Simulation summary

otherwise H-passivated 4H-SiC(000-1) surface with bilayer-high steps, reaction CH3Cl(g) → CH3* + Cl* (dissociative adsorption) at two neighbouring atoms of a step's edge (bare Si and bare Si), surface supercell of 2.62 nm² by r2SCAN+rVV10 → length of the new C-Si bond in the product 1.89 Å, length of the new Cl-Si bond in the product 2.12 Å